Dy2Ni3Si5 (space group Ibam); DFT-r2SCAN; optical absorption per unit volume of a small spherical particle in water between 400 and 700 nm 13 μm²/μm³; optical absorption per unit volume of a small spherical particle in water between 700 and 1350 nm 5.8 μm²/μm³
Ti8C3N2 (space group C2/m); DFT-r2SCAN; optical absorption per unit volume of a small spherical particle in water between 400 and 700 nm 17 μm²/μm³; optical absorption per unit volume of a small spherical particle in water between 700 and 1350 nm 5.4 μm²/μm³
Sc5Ru4Sn (space group P4/mmm); DFT-r2SCAN; optical absorption per unit volume of a small spherical particle in water between 400 and 700 nm 13 μm²/μm³; optical absorption per unit volume of a small spherical particle in water between 700 and 1350 nm 6.8 μm²/μm³
Pt2Cu5Au2 (space group C2/m); DFT-r2SCAN; optical absorption per unit volume of a small spherical particle in water between 400 and 700 nm 20 μm²/μm³; optical absorption per unit volume of a small spherical particle in water between 700 and 1350 nm 4.4 μm²/μm³
YMgCo2Ge2 (space group P-3m1); DFT-r2SCAN; optical absorption per unit volume of a small spherical particle in water between 400 and 700 nm 21 μm²/μm³; optical absorption per unit volume of a small spherical particle in water between 700 and 1350 nm 7.3 μm²/μm³
Ca2LaAu3 (space group P4/mmm); DFT-r2SCAN; optical absorption per unit volume of a small spherical particle in water between 400 and 700 nm 38 μm²/μm³; optical absorption per unit volume of a small spherical particle in water between 700 and 1350 nm 4.9 μm²/μm³
Ru3PtAl4 (space group Pmmm); DFT-r2SCAN; optical absorption per unit volume of a small spherical particle in water between 400 and 700 nm 17 μm²/μm³; optical absorption per unit volume of a small spherical particle in water between 700 and 1350 nm 11 μm²/μm³
Sc4PdPt3 (space group P4/mmm); DFT-r2SCAN; optical absorption per unit volume of a small spherical particle in water between 400 and 700 nm 33 μm²/μm³; optical absorption per unit volume of a small spherical particle in water between 700 and 1350 nm 5.4 μm²/μm³
Ba3Ag9Au2 (space group Immm); DFT-r2SCAN; optical absorption per unit volume of a small spherical particle in water between 400 and 700 nm 33 μm²/μm³; optical absorption per unit volume of a small spherical particle in water between 700 and 1350 nm 6.3 μm²/μm³
ZrNiAl3 (space group Pnma); DFT-r2SCAN; optical absorption per unit volume of a small spherical particle in water between 400 and 700 nm 12 μm²/μm³; optical absorption per unit volume of a small spherical particle in water between 700 and 1350 nm 4.8 μm²/μm³
NbWPd6 (space group Pmm2); DFT-r2SCAN; optical absorption per unit volume of a small spherical particle in water between 400 and 700 nm 8.0 μm²/μm³; optical absorption per unit volume of a small spherical particle in water between 700 and 1350 nm 2.9 μm²/μm³
Sr2Au3Zn2 (space group Cmcm); DFT-r2SCAN; optical absorption per unit volume of a small spherical particle in water between 400 and 700 nm 29 μm²/μm³; optical absorption per unit volume of a small spherical particle in water between 700 and 1350 nm 4.8 μm²/μm³
La2NiAu (space group P21/m); DFT-r2SCAN; optical absorption per unit volume of a small spherical particle in water between 400 and 700 nm 19 μm²/μm³; optical absorption per unit volume of a small spherical particle in water between 700 and 1350 nm 6.4 μm²/μm³
Ni2IrZn3 (space group P-3m1); DFT-r2SCAN; optical absorption per unit volume of a small spherical particle in water between 400 and 700 nm 20 μm²/μm³; optical absorption per unit volume of a small spherical particle in water between 700 and 1350 nm 4.8 μm²/μm³
SrRu2Zn2C (space group P4/mmm); DFT-r2SCAN; optical absorption per unit volume of a small spherical particle in water between 400 and 700 nm 15 μm²/μm³; optical absorption per unit volume of a small spherical particle in water between 700 and 1350 nm 8.9 μm²/μm³
Sc2Pt3Cu3 (space group Pmmm); DFT-r2SCAN; optical absorption per unit volume of a small spherical particle in water between 400 and 700 nm 12 μm²/μm³; optical absorption per unit volume of a small spherical particle in water between 700 and 1350 nm 4.0 μm²/μm³
Li6MgPb2 (space group P-3m1); DFT-r2SCAN; optical absorption per unit volume of a small spherical particle in water between 400 and 700 nm 12 μm²/μm³; optical absorption per unit volume of a small spherical particle in water between 700 and 1350 nm 4.6 μm²/μm³
Y3RhZn8 (space group R3m); DFT-r2SCAN; optical absorption per unit volume of a small spherical particle in water between 400 and 700 nm 16 μm²/μm³; optical absorption per unit volume of a small spherical particle in water between 700 and 1350 nm 5.1 μm²/μm³
Th2B2C3 (space group Pnnm); DFT-r2SCAN; optical absorption per unit volume of a small spherical particle in water between 400 and 700 nm 15 μm²/μm³; optical absorption per unit volume of a small spherical particle in water between 700 and 1350 nm 8.0 μm²/μm³
CaPt5Ga2 (space group Immm); DFT-r2SCAN; optical absorption per unit volume of a small spherical particle in water between 400 and 700 nm 14 μm²/μm³; optical absorption per unit volume of a small spherical particle in water between 700 and 1350 nm 5.4 μm²/μm³
TiNiC (space group P-62m); DFT-r2SCAN; optical absorption per unit volume of a small spherical particle in water between 400 and 700 nm 10 μm²/μm³; optical absorption per unit volume of a small spherical particle in water between 700 and 1350 nm 4.6 μm²/μm³
Y2PtCu3Ge4 (space group P-4m2); DFT-r2SCAN; optical absorption per unit volume of a small spherical particle in water between 400 and 700 nm 17 μm²/μm³; optical absorption per unit volume of a small spherical particle in water between 700 and 1350 nm 6.0 μm²/μm³
BaPd2Si2 (space group C2/c); DFT-r2SCAN; optical absorption per unit volume of a small spherical particle in water between 400 and 700 nm 23 μm²/μm³; optical absorption per unit volume of a small spherical particle in water between 700 and 1350 nm 6.6 μm²/μm³
Sr3Ni4Sb4 (space group I-43m); DFT-r2SCAN; optical absorption per unit volume of a small spherical particle in water between 400 and 700 nm 20 μm²/μm³; optical absorption per unit volume of a small spherical particle in water between 700 and 1350 nm 9.2 μm²/μm³
IrInGe (space group P4/nmm); DFT-r2SCAN; optical absorption per unit volume of a small spherical particle in water between 400 and 700 nm 22 μm²/μm³; optical absorption per unit volume of a small spherical particle in water between 700 and 1350 nm 4.5 μm²/μm³
BaPtAsO6 (space group P312); DFT-r2SCAN; optical absorption per unit volume of a small spherical particle in water between 400 and 700 nm 4.9 μm²/μm³; optical absorption per unit volume of a small spherical particle in water between 700 and 1350 nm 2.7 μm²/μm³
TiVMoGa (space group F-43m); DFT-r2SCAN; optical absorption per unit volume of a small spherical particle in water between 400 and 700 nm 8.6 μm²/μm³; optical absorption per unit volume of a small spherical particle in water between 700 and 1350 nm 3.3 μm²/μm³
LaPt2CuZn (space group I-4m2); DFT-r2SCAN; optical absorption per unit volume of a small spherical particle in water between 400 and 700 nm 16 μm²/μm³; optical absorption per unit volume of a small spherical particle in water between 700 and 1350 nm 6.9 μm²/μm³
Zr2AlB2 (space group Cmmm); DFT-r2SCAN; optical absorption per unit volume of a small spherical particle in water between 400 and 700 nm 12 μm²/μm³; optical absorption per unit volume of a small spherical particle in water between 700 and 1350 nm 5.6 μm²/μm³
β-TiIr (space group Pm-3m); DFT-r2SCAN; optical absorption per unit volume of a small spherical particle in water between 400 and 700 nm 9.1 μm²/μm³; optical absorption per unit volume of a small spherical particle in water between 700 and 1350 nm 7.3 μm²/μm³
Ca6Sb2ON (space group Fm-3m); DFT-r2SCAN; optical absorption per unit volume of a small spherical particle in water between 400 and 700 nm 4.3 μm²/μm³; optical absorption per unit volume of a small spherical particle in water between 700 and 1350 nm 13 μm²/μm³
Ca3Pd4Sn2P2 (space group P-3m1); DFT-r2SCAN; optical absorption per unit volume of a small spherical particle in water between 400 and 700 nm 13 μm²/μm³; optical absorption per unit volume of a small spherical particle in water between 700 and 1350 nm 9.1 μm²/μm³